Ag2SiSeTe2 (Cmc2_1) by GGA-PBEsol (remark: without LO-TO splitting) → top zone-centre optical mode 368 cm^-1
CaSn2Te3 (P-3m1) by MACE-MPA-0 (machine-learned potential) (remark: without LO-TO splitting) → top zone-centre optical mode 179 cm^-1
Mg2Zn3Ga4 (Fmmm) by GGA-PBEsol (remark: without LO-TO splitting) → top zone-centre optical mode 269 cm^-1
LiCdInSe3 (Cm) by GGA-PBEsol (remark: without LO-TO splitting) → top zone-centre optical mode 382 cm^-1
Bi2Ge2O7 (C2/m) by GGA-PBEsol (remark: without LO-TO splitting) → top zone-centre optical mode 888 cm^-1
PtPd3Ag2 (P21/m) by PET-OMat-S (machine-learned potential) (remark: without LO-TO splitting) → top zone-centre optical mode 193 cm^-1
TiVC (I4_1md) by PET-OMat-S (machine-learned potential) (remark: without LO-TO splitting) → top zone-centre optical mode 748 cm^-1
MnAu2Ag (I-4m2) by SevenNet-l3i5 (machine-learned potential) (remark: without LO-TO splitting) → top zone-centre optical mode 153 cm^-1
RhAuIn4 (P4/mmm) by GGA-PBEsol (remark: without LO-TO splitting) → top zone-centre optical mode 181 cm^-1
CsNaZnS2 (C2/c) by PET-OMAD-S (machine-learned potential) (remark: without LO-TO splitting) → top zone-centre optical mode 317 cm^-1
ZrPbO4 (I4_1/a) by GGA-PBEsol (remark: without LO-TO splitting) → top zone-centre optical mode 640 cm^-1
La3PtTe2 (I4/mmm) by PET-OMat-S (machine-learned potential) (remark: without LO-TO splitting) → top zone-centre optical mode 143 cm^-1
Au2AgInSb (P3m1) by MACE-MPA-0 (machine-learned potential) (remark: doubtful: it relaxed to a cell whose proportions differ from the given one's by over 8%; without LO-TO splitting) → top zone-centre optical mode 110 cm^-1
Mg3PtPd2Ga3 (P-62m) by GGA-PBEsol (remark: without LO-TO splitting) → top zone-centre optical mode 256 cm^-1
MnGaSi (I4/mmm) by PET-OMat-S (machine-learned potential) (remark: without LO-TO splitting) → top zone-centre optical mode 432 cm^-1
SrSnS2 (Pmn21) by GGA-PBEsol (remark: without LO-TO splitting) → top zone-centre optical mode 235 cm^-1
Zr4CoPt (I422) by EAM (force field) (remark: without LO-TO splitting) → top zone-centre optical mode 234 cm^-1
ordered Cd0.2Hg0.2Zn0.6Te (Cm) by Stillinger-Weber (force field) (remark: without LO-TO splitting) → top zone-centre optical mode 270 cm^-1
BaTiV2O8 (C2/m) by GGA-PBEsol (remark: without LO-TO splitting) → top zone-centre optical mode 952 cm^-1
RuZn2Si (P6_3/mmc) by PET-OMat-S (machine-learned potential) (remark: without LO-TO splitting) → top zone-centre optical mode 409 cm^-1
V5W4Cr (P4/mmm) by PET-OMat-S (machine-learned potential) (remark: without LO-TO splitting) → top zone-centre optical mode 310 cm^-1
Hf3ZrN3 (R3m) by SevenNet-0 (machine-learned potential) (remark: without LO-TO splitting) → top zone-centre optical mode 481 cm^-1
AuGeP2 (I-42d) by GGA-PBEsol (remark: without LO-TO splitting) → top zone-centre optical mode 356 cm^-1
Ta4Au (Fmmm) by GGA-PBEsol (remark: without LO-TO splitting) → top zone-centre optical mode 162 cm^-1
Mg2AuSn (P4/mmm) by GGA-PBEsol (remark: without LO-TO splitting) → top zone-centre optical mode 240 cm^-1
Cu7GaAl4 (P-1) by PET-OMat-S (machine-learned potential) (remark: without LO-TO splitting) → top zone-centre optical mode 340 cm^-1
V2TaNbO8 (Immm) by PET-OMat-S (machine-learned potential) (remark: without LO-TO splitting) → top zone-centre optical mode 763 cm^-1
BaSrBiAt (R3m) by PET-MAD-S 1.6 (machine-learned potential) (remark: without LO-TO splitting) → top zone-centre optical mode 119 cm^-1
Ca3Hf2TaN6 (C2/m) by GGA-PBEsol (remark: without LO-TO splitting) → top zone-centre optical mode 620 cm^-1
MnFe2Al3 (P4/mmm) by PET-OMat-S (machine-learned potential) (remark: without LO-TO splitting) → top zone-centre optical mode 342 cm^-1
Pd2AgSb (Fm-3m) by GGA-PBEsol (remark: without LO-TO splitting) → top zone-centre optical mode 160 cm^-1
ordered Mg0.2Zn0.8Se0.8Te0.2 (Imm2) by GGA-PBEsol (remark: without LO-TO splitting) → top zone-centre optical mode 321 cm^-1